Task: estimate the G0W0@ωB97X-D3(BJ)//ωB97X-D3(BJ) result for gaseous CBr2I2 (name: dibromodiiodomethane).
Answer: ionization energy of occupied level 7, counted from the highest, degenerate levels grouped 11.6 eV, ionization energy of occupied level 8, counted from the highest, degenerate levels grouped 14.4 eV, ionization energy of occupied level 9, counted from the highest, degenerate levels grouped 14.8 eV and ionization energy of occupied level 10, counted from the highest, degenerate levels grouped 18.8 eV

Q: What does G0W0@ωB97X-D3(BJ)//ωB97X-D3(BJ) give for gaseous SnH(NH2)2 (name: diamidohydridotin) (remark: not checked against measurements)?
A: The ionization energy of occupied level 7, counted from the highest, degenerate levels grouped is 12.2 eV, the ionization energy of occupied level 8, counted from the highest, degenerate levels grouped is 12.7 eV, the ionization energy of occupied level 9, counted from the highest, degenerate levels grouped is 16.0 eV, the ionization energy of occupied level 10, counted from the highest, degenerate levels grouped is 16.1 eV, the ionization energy of occupied level 11, counted from the highest, degenerate levels grouped is 16.2 eV and the ionization energy of occupied level 12, counted from the highest, degenerate levels grouped is 16.4 eV.

Q: What does G0W0@ωB97X-D3(BJ)//ωB97X-D3(BJ) give for gaseous Pt(PF3) (name: (trifluorophosphine)platinum) (remark: not checked against measurements)?
A: The ionization energy of occupied level 7, counted from the highest, degenerate levels grouped is 17.3 eV, the ionization energy of occupied level 8, counted from the highest, degenerate levels grouped is 18.7 eV, the ionization energy of occupied level 9, counted from the highest, degenerate levels grouped is 19.4 eV, the ionization energy of occupied level 10, counted from the highest, degenerate levels grouped is 22.6 eV, the ionization energy of occupied level 11, counted from the highest, degenerate levels grouped is 38.2 eV and the ionization energy of occupied level 12, counted from the highest, degenerate levels grouped is 39.7 eV.

Q: What does G0W0@ωB97X-D3(BJ)//ωB97X-D3(BJ) give for gaseous HfCl2(NEtMe) (name: dichloro(ethylmethylamido)hafnium) (remark: not checked against measurements)?
A: The ionization energy of occupied level 7, counted from the highest, degenerate levels grouped is 12.5 eV, the ionization energy of occupied level 8, counted from the highest, degenerate levels grouped is 13.1 eV, the ionization energy of occupied level 9, counted from the highest, degenerate levels grouped is 13.2 eV, the ionization energy of occupied level 10, counted from the highest, degenerate levels grouped is 13.2 eV, the ionization energy of occupied level 11, counted from the highest, degenerate levels grouped is 14.0 eV and the ionization energy of occupied level 12, counted from the highest, degenerate levels grouped is 15.0 eV.

Q: What does G0W0@ωB97X-D3(BJ)//ωB97X-D3(BJ) give for gaseous ZrFCl (name: chlorofluorozirconium) (remark: not checked against measurements)?
A: The ionization energy of occupied level 7, counted from the highest, degenerate levels grouped is 24.2 eV, the ionization energy of occupied level 8, counted from the highest, degenerate levels grouped is 34.5 eV, the ionization energy of occupied level 9, counted from the highest, degenerate levels grouped is 37.1 eV, the ionization energy of occupied level 10, counted from the highest, degenerate levels grouped is 38.3 eV and the ionization energy of occupied level 11, counted from the highest, degenerate levels grouped is 39.0 eV.

Q: What does G0W0@ωB97X-D3(BJ)//ωB97X-D3(BJ) give for gaseous Pd(hfac) (name: (hexafluoroacetylacetonato)palladium) (remark: not checked against measurements)?
A: The ionization energy of occupied level 7, counted from the highest, degenerate levels grouped is 11.0 eV, the ionization energy of occupied level 8, counted from the highest, degenerate levels grouped is 11.0 eV, the ionization energy of occupied level 9, counted from the highest, degenerate levels grouped is 11.4 eV, the ionization energy of occupied level 10, counted from the highest, degenerate levels grouped is 12.2 eV, the ionization energy of occupied level 11, counted from the highest, degenerate levels grouped is 12.5 eV and the ionization energy of occupied level 12, counted from the highest, degenerate levels grouped is 12.6 eV.

Q: What does G0W0@ωB97X-D3(BJ)//ωB97X-D3(BJ) give for gaseous Ge(NMe2)4 (name: tetrakis(dimethylamino)germane)?
A: The ionization energy of occupied level 7, counted from the highest, degenerate levels grouped is 13.6 eV, the ionization energy of occupied level 8, counted from the highest, degenerate levels grouped is 13.8 eV, the ionization energy of occupied level 9, counted from the highest, degenerate levels grouped is 14.6 eV, the ionization energy of occupied level 10, counted from the highest, degenerate levels grouped is 15.0 eV, the ionization energy of occupied level 11, counted from the highest, degenerate levels grouped is 15.1 eV and the ionization energy of occupied level 12, counted from the highest, degenerate levels grouped is 15.8 eV.

Task: estimate the G0W0@ωB97X-D3(BJ)//ωB97X-D3(BJ) result for gaseous S(OH)(OtBu) (name: (tert-butoxo)(hydroxo)sulfur).
Answer: ionization energy of occupied level 7, counted from the highest, degenerate levels grouped 13.9 eV, ionization energy of occupied level 8, counted from the highest, degenerate levels grouped 14.7 eV, ionization energy of occupied level 9, counted from the highest, degenerate levels grouped 14.8 eV, ionization energy of occupied level 10, counted from the highest, degenerate levels grouped 15.9 eV, ionization energy of occupied level 11, counted from the highest, degenerate levels grouped 17.3 eV and ionization energy of occupied level 12, counted from the highest, degenerate levels grouped 19.0 eV

Q: What does G0W0@ωB97X-D3(BJ)//ωB97X-D3(BJ) give for gaseous Ni(CO)2(PMe3) (name: dicarbonyl(trimethylphosphine)nickel) (remark: not checked against measurements)?
A: The ionization energy of occupied level 7, counted from the highest, degenerate levels grouped is 12.2 eV, the ionization energy of occupied level 8, counted from the highest, degenerate levels grouped is 14.0 eV, the ionization energy of occupied level 9, counted from the highest, degenerate levels grouped is 14.1 eV, the ionization energy of occupied level 10, counted from the highest, degenerate levels grouped is 14.5 eV, the ionization energy of occupied level 11, counted from the highest, degenerate levels grouped is 15.1 eV and the ionization energy of occupied level 12, counted from the highest, degenerate levels grouped is 15.1 eV.

Q: What does G0W0@ωB97X-D3(BJ)//ωB97X-D3(BJ) give for gaseous ZrF3(NH2) (name: amidotrifluorozirconium) (remark: not checked against measurements)?
A: The ionization energy of occupied level 7, counted from the highest, degenerate levels grouped is 17.1 eV, the ionization energy of occupied level 8, counted from the highest, degenerate levels grouped is 26.6 eV, the ionization energy of occupied level 9, counted from the highest, degenerate levels grouped is 34.9 eV, the ionization energy of occupied level 10, counted from the highest, degenerate levels grouped is 35.8 eV, the ionization energy of occupied level 11, counted from the highest, degenerate levels grouped is 39.1 eV and the ionization energy of occupied level 12, counted from the highest, degenerate levels grouped is 40.0 eV.

Task: estimate the G0W0@ωB97X-D3(BJ)//ωB97X-D3(BJ) result for gaseous TaF5(thf) (name: pentafluoro(tetrahydrofuran)tantalum) (remark: not checked against measurements).
Answer: ionization energy of occupied level 7, counted from the highest, degenerate levels grouped 14.5 eV, ionization energy of occupied level 8, counted from the highest, degenerate levels grouped 15.0 eV, ionization energy of occupied level 9, counted from the highest, degenerate levels grouped 15.1 eV, ionization energy of occupied level 10, counted from the highest, degenerate levels grouped 15.5 eV, ionization energy of occupied level 11, counted from the highest, degenerate levels grouped 16.1 eV and ionization energy of occupied level 12, counted from the highest, degenerate levels grouped 16.2 eV

Q: What does G0W0@ωB97X-D3(BJ)//ωB97X-D3(BJ) give for gaseous IrCp(vtms) (name: (cyclopentadienyl)(vinyltrimethylsilane)iridium) (remark: not checked against measurements)?
A: The ionization energy of occupied level 7, counted from the highest, degenerate levels grouped is 10.3 eV, the ionization energy of occupied level 8, counted from the highest, degenerate levels grouped is 10.6 eV, the ionization energy of occupied level 9, counted from the highest, degenerate levels grouped is 10.9 eV, the ionization energy of occupied level 10, counted from the highest, degenerate levels grouped is 11.4 eV, the ionization energy of occupied level 11, counted from the highest, degenerate levels grouped is 13.1 eV and the ionization energy of occupied level 12, counted from the highest, degenerate levels grouped is 13.3 eV.

Task: estimate the G0W0@ωB97X-D3(BJ)//ωB97X-D3(BJ) result for gaseous Ge(CH2Ph)Cl3 (name: (benzyl)trichlorogermane).
Answer: ionization energy of occupied level 7, counted from the highest, degenerate levels grouped 12.7 eV, ionization energy of occupied level 8, counted from the highest, degenerate levels grouped 13.8 eV, ionization energy of occupied level 9, counted from the highest, degenerate levels grouped 14.0 eV, ionization energy of occupied level 10, counted from the highest, degenerate levels grouped 14.6 eV, ionization energy of occupied level 11, counted from the highest, degenerate levels grouped 16.0 eV and ionization energy of occupied level 12, counted from the highest, degenerate levels grouped 17.3 eV

Task: estimate the G0W0@ωB97X-D3(BJ)//ωB97X-D3(BJ) result for gaseous Mo(MeCp)(CO) (name: carbonyl(methylcyclopentadienyl)molybdenum) (remark: not checked against measurements; a ground state's spin is unsure).
Answer: ionization energy of occupied level 7, counted from the highest, degenerate levels grouped 12.5 eV, ionization energy of occupied level 8, counted from the highest, degenerate levels grouped 13.0 eV, ionization energy of occupied level 9, counted from the highest, degenerate levels grouped 13.4 eV, ionization energy of occupied level 10, counted from the highest, degenerate levels grouped 13.6 eV, ionization energy of occupied level 11, counted from the highest, degenerate levels grouped 13.7 eV and ionization energy of occupied level 12, counted from the highest, degenerate levels grouped 13.8 eV

Q: What does G0W0@ωB97X-D3(BJ)//ωB97X-D3(BJ) give for gaseous YHEt2 (name: diethylhydridoyttrium) (remark: not checked against measurements)?
A: The ionization energy of occupied level 7, counted from the highest, degenerate levels grouped is 15.3 eV, the ionization energy of occupied level 8, counted from the highest, degenerate levels grouped is 15.6 eV, the ionization energy of occupied level 9, counted from the highest, degenerate levels grouped is 19.7 eV, the ionization energy of occupied level 10, counted from the highest, degenerate levels grouped is 24.0 eV and the ionization energy of occupied level 11, counted from the highest, degenerate levels grouped is 31.7 eV.

Q: What does G0W0@ωB97X-D3(BJ)//ωB97X-D3(BJ) give for gaseous WFCl5 (name: pentachlorofluorotungsten) (remark: not checked against measurements)?
A: The ionization energy of occupied level 7, counted from the highest, degenerate levels grouped is 14.2 eV, the ionization energy of occupied level 8, counted from the highest, degenerate levels grouped is 14.6 eV, the ionization energy of occupied level 9, counted from the highest, degenerate levels grouped is 15.4 eV, the ionization energy of occupied level 10, counted from the highest, degenerate levels grouped is 15.5 eV, the ionization energy of occupied level 11, counted from the highest, degenerate levels grouped is 16.3 eV and the ionization energy of occupied level 12, counted from the highest, degenerate levels grouped is 17.4 eV.

Q: What does G0W0@ωB97X-D3(BJ)//ωB97X-D3(BJ) give for gaseous Si(OH)(OEt) (name: ethoxo(hydroxo)silicon)?
A: The ionization energy of occupied level 7, counted from the highest, degenerate levels grouped is 14.3 eV, the ionization energy of occupied level 8, counted from the highest, degenerate levels grouped is 14.9 eV, the ionization energy of occupied level 9, counted from the highest, degenerate levels grouped is 16.3 eV, the ionization energy of occupied level 10, counted from the highest, degenerate levels grouped is 16.8 eV and the ionization energy of occupied level 11, counted from the highest, degenerate levels grouped is 18.7 eV.

Task: estimate the G0W0@ωB97X-D3(BJ)//ωB97X-D3(BJ) result for gaseous P(CF3) (name: (trifluoromethyl)phosphorus) (remark: not checked against measurements).
Answer: ionization energy of occupied level 7, counted from the highest, degenerate levels grouped 17.0 eV, ionization energy of occupied level 8, counted from the highest, degenerate levels grouped 17.9 eV, ionization energy of occupied level 9, counted from the highest, degenerate levels grouped 20.3 eV, ionization energy of occupied level 10, counted from the highest, degenerate levels grouped 20.9 eV, ionization energy of occupied level 11, counted from the highest, degenerate levels grouped 21.7 eV and ionization energy of occupied level 12, counted from the highest, degenerate levels grouped 23.9 eV

Q: What does G0W0@ωB97X-D3(BJ)//ωB97X-D3(BJ) give for gaseous BCl2(NSi2H6) (name: dichloro(disilylamino)borane)?
A: The ionization energy of occupied level 7, counted from the highest, degenerate levels grouped is 13.1 eV, the ionization energy of occupied level 8, counted from the highest, degenerate levels grouped is 13.1 eV, the ionization energy of occupied level 9, counted from the highest, degenerate levels grouped is 13.1 eV, the ionization energy of occupied level 10, counted from the highest, degenerate levels grouped is 14.4 eV, the ionization energy of occupied level 11, counted from the highest, degenerate levels grouped is 15.4 eV and the ionization energy of occupied level 12, counted from the highest, degenerate levels grouped is 16.6 eV.